We ran HSE06 hybrid DFT on Al on Ga's site near the interface of pseudomorphic Al0.25Ga0.75N on GaN(0001) (1.0 Å into the GaN from interface 1, the Ga face, (0001), of GaN against Al0.25Ga0.75N, at a site bonded to 4 N) (remark: one site in one model; shallow levels aren't counted) and found that its lowest-energy charge state over the entire GaN bandgap is 0.00 e.
When a surface Ta atom (bonded to 6 O; 3.8 Å below the adsorbate-free surface's top heavy atom) beside the adsorbed product of the step O-H* + O-Ta(NtBu)(NEt2)2* → (O)2Ta(NtBu)(NEt2)* + HNEt2 (earlier: Ta(NtBu)(NEt2)3 binds at O-H and loses NEt2 as HNEt2) on amorphous Ta2O5 with 4.7 OH groups/nm² (surface concentration Γ = 0.79 nm⁻²) is calculated with r2SCAN+rVV10 (remark: one small patch, and a learned potential made the glass; the surface is metastable, as it has a lower form; the product may have lower forms), the length of the shortest tantalum–oxygen bond is 1.86 Å and the longest Ta–O bond length is 2.38 Å.
We ran HSE06 (relaxed in HSE06) on H interstitial in amorphous In-Ga-Zn-O (In:Ga:Zn = 1:4:1) (Δμ = 0 relative to ½H2, E_F = CBM, sample 5 with 174 atoms) (remark: a learned potential made the glass; the activation energy is too high, to judge by measurements) and found that its E_f + E_m (lowest formation energy, long-range migration barrier), q = +1 is 0.60 eV.
When randomly placed Ta atoms on Cu sites in cubic copper (space group Fm-3m) (defect-to-lattice-site ratio 2.9:100, frozen ions, orientationally averaged) is calculated with LDA + Kubo-Greenwood on PBEsol geometries, the residual (zero-temperature) resistivity is 36.8 μΩ-cm and the residual resistivity per unit defect concentration is 13 μΩ cm per % of sites.
We ran ωB97X-D3(BJ) on the reactant complex of the gas-phase abstraction Rh(EtCp)(CO)2 + F → Rh(cyclo[C(CH2CH2)CHCHCHCH])(CO)2 + HF (multiplicity: doublet) and found that its S − ΣS(free reactants) at 298 K, 1 bar is -118.6 J/(mol K), its rhodium–fluorine interatomic distance for the additional bond joining the reactants is 2.21 Å, its Mayer bond order of the extra rhodium–fluorine bond connecting the two reactant fragments is 0.61, its net charge of the first reactant fragment from Hirshfeld population analysis is 0.45 e and its N_α − N_β on the first reactant fragment is 0.78.
We ran rev-vdW-DF2 on the band of the in-plane vibration of H bonded to three Ru (the higher in wavenumber of 2 such; one mode per cell) at the reacting site after the step OMe* → H2C=O* + H* (earlier: OMe is adsorbed alone) on bare Ru(0001) surface (in-plane cell area of 1.0 nm²) (remark: such values missed their lab check in r2SCAN+rVV10; the product may have lower forms) and found that its harmonic vibrational frequency is 833 cm^-1.
When F on O's site next to N on O's site in rutile GeO2 (space group P42/mnm) (charge +1, spin 1/2, about C2v symmetry, nucleus: Ge with 5 O at 1.86 to 1.88 Å and 1 N at 1.97 Å, 1.97 Å from the atom with the most spin) is calculated with DD-PBE0 on HSE06 geometries, the nuclear quadrupole coupling constant C_Q of ⁷³Ge is -12.0 MHz and the net spin within the atom's Voronoi cell is -0.007 electrons.
When an O atom (of a hydroxyl; neighbours Ga at 2.03 Å (which has 5 O), Zn at 2.09 Å (5 O), Ga at 2.10 Å (4 O); H at 1.009 Å; 1.01 Å from the defect) at interstitial H (charge -1; as a hydroxyl; nearest metals Ga at 2.3 Å, Ga at 2.4 Å, Ga at 2.4 Å, Zn at 2.7 Å and Ga at 3.1 Å) in amorphous Ga-Zn oxide (Ga:Zn = 5:1) is calculated with r2SCAN meta-GGA (remark: not checked against measurements; a learned potential made the glass; metals trap two of the electrons; includes a lasting rearrangement of the glass; without the cell's charged background, about 0.2 eV higher per unit of positive charge; with the core hole its sign may differ), the ΔE_B(O 1s, initial state) with respect to the pristine-film O average is 0.49 eV and the initial-state ΔBE(O 1s) vs. the same atom without the defect is 0.88 eV.